Simulation summary

rhombohedral Ga<sub>4</sub>AlN<sub>2</sub>As<sub>3</sub> (No. 160) by HISS → DOS within ~0.2 eV of E<sub>F</sub> 0.045 states/eV per atom
rhombohedral ZnAg (No. 166), in the unit cell of AuAg by DFT-LDA → DOS within ~0.2 eV of E<sub>F</sub> 0.286 states/eV per atom, Fermi velocity averaged over the Fermi surface 11.99 10⁵ m/s, direction-averaged Drude plasma frequency 8.605 eV, basal-plane Drude plasma energy ħω_p 8.365 eV, c-axis Drude plasma frequency 9.066 eV, product of resistivity and electron mean free path, averaged over directions 9.135 10⁻¹⁶ Ω m²
trigonal NbTaSnSe<sub>6</sub> (No. 156) by rVV10 → DOS within ~0.2 eV of E<sub>F</sub> 0.512 states/eV per atom, Hill-averaged shear modulus G<sub>H</sub> 23.04 GPa, E<sub>Hill</sub> 57.97 GPa, elastic constant C<sub>11</sub> 113.3 GPa, elastic constant C<sub>12</sub> 29.15 GPa, elastic constant C<sub>13</sub> 15.84 GPa
orthorhombic nickel monosilicide (No. 71) by HISS (remark: doubtful: it relaxed to a cell whose proportions differ from the given one's by over 8%) → DOS within ~0.2 eV of E<sub>F</sub> 0.237 states/eV per atom, Fermi velocity averaged over the Fermi surface 7.680 10⁵ m/s
orthorhombic HfZr<sub>2</sub>O (No. 65) by SOGGA → DOS within ~0.2 eV of E<sub>F</sub> 0.425 states/eV per atom, Fermi velocity averaged over the Fermi surface 4.360 10⁵ m/s, direction-averaged Drude plasma frequency 3.841 eV, product of resistivity and electron mean free path, averaged over directions 17.26 10⁻¹⁶ Ω m²
tetragonal RhCu<sub>2</sub>In (No. 123) by HSEsol → DOS within ~0.2 eV of E<sub>F</sub> 0.188 states/eV per atom, Fermi velocity averaged over the Fermi surface 7.892 10⁵ m/s
orthorhombic ordered W<sub>0.75</sub>Mo<sub>0.25</sub>C (No. 38) by r2SCAN meta-GGA → DOS within ~0.2 eV of E<sub>F</sub> 0.153 states/eV per atom
Al4SnSb (P4/mmm) by DFT (PBEsol) → DOS within ~0.2 eV of E<sub>F</sub> 0.460 states/eV per atom, direction-averaged Drude plasma frequency 7.862 eV, basal-plane Drude plasma energy ħω_p 6.996 eV, c-axis Drude plasma frequency 9.358 eV, product of resistivity and electron mean free path, averaged over directions 8.884 10⁻¹⁶ Ω m², bulk resistivity × MFP, basal plane 10.55 10⁻¹⁶ Ω m²
Y4Ga2Al (R-3m) by DFT-LDA → DOS within ~0.2 eV of E<sub>F</sub> 0.866 states/eV per atom
tetragonal TiPdPtAu (No. 119) by revTPSS → DOS within ~0.2 eV of E<sub>F</sub> 0.394 states/eV per atom, Fermi velocity averaged over the Fermi surface 4.802 10⁵ m/s
NbV2Rh3 (P4/mmm) by SCAN → DOS within ~0.2 eV of E<sub>F</sub> 0.986 states/eV per atom
tetragonal Zr<sub>4</sub>PtCu (No. 97) by rev-vdW-DF2 → DOS within ~0.2 eV of E<sub>F</sub> 1.066 states/eV per atom